DFT results

crystal	space group	method	calculated VBM–CBM gap [eV]
MgSnO2	Imma	evGW0@r2SCAN	3.06